Computed values

Formula, Symmetry, Method, Result
monoclinic BaZrSi₂O₇, C2, HSE06, "theoretical smallest direct band-gap energy E_g,dir 6.28 eV; theoretical E_g (with SOC) 6.07 eV"
monoclinic ZnGe₂Cl₆, C2/c, r2SCAN+rVV10, average net Bader charge per Zn atom 1.19 e; average net Bader charge per Ge atom 1.17 e; average net Bader charge per Cl atom -0.59 e
tetragonal La₂Au₃GaGe₄, P4̄m2, r2SCAN, "number of 5d electrons per lanthanum atom in filled states 2.1; lanthanum 5d band centre (filled states only, Fermi level at zero) -3.01 eV; number of 4f electrons per lanthanum atom in filled states 0.2; lanthanum 4f band centre (filled states only, Fermi level at zero) -1.86 eV; number of 5d electrons per gold atom in filled states 9.5; gold 5d band centre (filled states only, Fermi level at zero) -5.69 eV"
monoclinic Ag₇Al₃, Pm, r2SCAN, mean atomic volume 16.6 Å³/atom
Pd5Cu4Ga, P4/mmm, r2SCAN, worst-axis ρ_0λ 19.1 ×10⁻¹⁶ Ω m²
Laves phase Mg₂Cu₃Si, -, r2SCAN, interband contribution to ε_2 at 0.5 eV 17; interband contribution to ε_2 at 0.75 eV 10; interband contribution to ε_2 at 1 eV 19; interband contribution to ε_2 at 1.25 eV 30; interband contribution to ε_2 at 1.5 eV 32; interband contribution to ε_2 at 2 eV 26
monoclinic PdRhTe₄, P2/m, r2SCAN+rVV10, interband contribution to ε_2 at 0.5 eV 36; interband contribution to ε_2 at 0.75 eV 48; interband contribution to ε_2 at 1 eV 41; interband contribution to ε_2 at 1.25 eV 30; interband contribution to ε_2 at 1.5 eV 29; interband contribution to ε_2 at 2 eV 26
hexagonal GdUH₂I₄, P6̄m2, r2SCAN+rVV10, hole eff. mass (ab plane) 6.1 m0
rhombohedral LiGeSe, R3̄m, r2SCAN, mean atomic volume 22.5 Å³/atom
Ir2Zn, C2/m, r2SCAN, density of states at the Fermi energy including spin-orbit interaction 0.80 per eV per atom; atomisation energy per atom including spin-orbit effects 4.85 eV atom⁻¹
tetragonal Y₂IrAgC, P4/mmm, r2SCAN, elastic stiffness C11 212 GPa; elastic stiffness C12 38.9 GPa; elastic stiffness C13 58.0 GPa; elastic stiffness C33 444 GPa; elastic stiffness C44 40.9 GPa; elastic stiffness C66 40.0 GPa
orthorhombic Cd₃BeO₄, Pmn2₁, r2SCAN, elastic stiffness C11 165 GPa; elastic stiffness C12 109 GPa; elastic stiffness C13 102 GPa; elastic stiffness C22 176 GPa; elastic stiffness C23 106 GPa; elastic stiffness C33 189 GPa